DFT results

LDA gives GaRu<sub>3</sub> (I4/mmm) a calculated bandgap of 0.00 eV.